Within MACE-MPA-0 (machine-learned potential), ordered Cd₀.₅Hg₀.₅S₀.₅Te₀.₅ (#160) is found to have a C44 of 12.47 GPa, a Poisson's ratio from the Hill-averaged bulk and shear moduli of 0.336, a polycrystalline longitudinal sound velocity of 3.050 km/s, an aggregate shear-wave velocity VS of 1.518 km/s and an elastic-constant Debye temperature TD of 160.2 K.

Within HSE06+D3, fluorine (F) (#166) (at 4.5 GPa) is found to have a theoretical Eg^dir of 5.524 eV.

Rb₂NaP (#194) was studied in HSE, where its theoretical VBM–CBM gap equals 0.83 eV.

Within r2SCAN+SOC, YZrTe (P4/nmm) (on the lattice of ScZrTe) is found to have a density of electronic states g(E) within roughly 0.2 eV on either side of the Fermi level of 0.498 states/eV per atom.

Within r²SCAN, BaAuMg2Si (I4mm) is found to have a ρab (phonon-limited, 300 K) of 21.63 uOhm cm, a phonon-limited electrical resistivity ρc at room temperature of 14.74 uOhm cm, a λ of 0.276 and an electronic mean free path at room temperature of 10.45 nm.

HgCdSSe (R3m) was studied in N12-SX, where its theoretical VBM–CBM gap equals 0.74 eV.

Within MACE-MPA-0 (machine-learned potential), Ag₄Sn (#87) is found to have an atomic volume of 19.1 A^3/atom.

Ga2TeS4 (C2/m) was studied in rVV10 (remark: doubtful: the cell and its end members may not have kept one structure), where its energy relative to the composition-weighted average of Ga₂Te₅ and Ga₂S₅ in their C2/m forms equals -126.1 meV/atom.

ZnCrF₆ (#148) (+1.2% uniaxial strain along [0001]) was studied in HSE, where its theoretical VBM–CBM gap equals 3.16 eV.

Within GGA-PBEsol, MgInAlTe₄ (#82) is found to have a bulk modulus B of 26 GPa.

Ni₂PtAg₃Bi₆ (#148) (+1% biaxial strain in the (0001) plane, other dimensions held) was studied in AM05, where its theoretical VBM–CBM gap equals 0.00 eV.

Within GGA-PBEsol, TiGe3C4 (R3m) (on the lattice of TiSi3C4) is found to have a theoretical VBM–CBM gap of 0.93 eV.

Ga₂S₂Te (#109) was studied in GGA-PBEsol (remark: without LO-TO splitting), where its top zone-centre optical mode equals 377 cm^-1.

Within r²SCAN, chalcopyrite cadmium silicon arsenide is found to have a theoretical Eg^dir of 1.082 eV. Experimentally, CdSiAs2 (I-42d) has a band gap of 1.55 eV (chalcopyrite, 298 K, direct).

Within GGA-PBEsol, Rb2MgI4 (I4/mmm) (remark: without LO-TO splitting) is found to have a top zone-centre optical mode of 190 cm^-1.

Within MS-PBEl, Mg₃ZrCu₄ (#229) is found to have a theoretical VBM–CBM gap of 0.00 eV.

Within optB88-vdW, La2CdSi (Fm-3m) is found to have an atomic volume of 27.5 A^3/atom.

Within rSCAN, Mg₂TiCd (#123) (remark: not the ground state) is found to have a formation energy from the elements of 0.00 eV/atom.

Within r²SCAN, WV₃N₄ (#25) is found to have a λ of 0.131 and an electronic mean free path at room temperature of 16.41 nm.

Within HISS, Rb2BaThTe4 (P2/m) is found to have a theoretical VBM–CBM gap of 2.17 eV.

Sr₂CoIrIn₄ (#38) was studied in PET-OMat-S (machine-learned potential), where its atomic volume equals 24.4 A^3/atom.

Within rev-vdW-DF2, YZrLi₂ (#225) (on the lattice of YZrZn2) (remark: doubtful) is found to have a mean Fermi velocity ⟨vF⟩ of 2.342 10⁵ m/s.

Ca2Ag3La (P4/mmm) was studied in SevenNet-0 (machine-learned potential), where its formation energy from the elements equals -0.33 eV/atom.

Within BLYP, KIBr (C2/m) (remark: doubtful) is found to have an electron effective mass m* of 0.95 m₀.

Sc3Zn2Ga (P-3m1) (-1.6% biaxial strain in the (0001) plane) was studied in GGA-PBEsol, where its frequency of the lowest Γ-point optical mode (negative values denote imaginary frequencies) equals 100.9 cm^-1.

Within HSE, Cs₂MgI₃Cl (#71) is found to have an energy relative to the composition-weighted average of Cs₂MgCl₄ and Cs₂MgI₄ in their I4/mmm forms of 4.113 meV/atom.

Within HSEsol, CoCu₄Sn (#216) (remark: not the ground state; without LO-TO splitting) is found to have a top zone-centre optical mode of 341 cm^-1.

Within HSE, Pb₂CdS₂Se (#156) is found to have a theoretical Eg^dir of 1.179 eV and a harmonic mean of the directional hole effective masses of 0.417 m₀.

H₂HgF₄ (#12) was studied in r²SCAN (remark: doubtful), where its harmonic mean of the directional hole effective masses equals 3.743 m₀.

Within N12, LiCd₂InTe₂Se₂ (#42) is found to have a formation energy from the elements of -0.54 eV/atom.

In2Al3GaP4Sb2 (Cm) was studied in LDA (remark: doubtful: it includes the strain energy of another functional's geometry), where its energy relative to the composition-weighted average of InGa₂P₂Sb and InAl₂P₂Sb in their Cm forms equals 1.528 meV/atom.

Within PET-MAD-S 1.6+D3(BJ) (machine-learned potential), AuCu₂PSe₄ (#121) is found to have a formation energy from the elements of -0.11 eV/atom.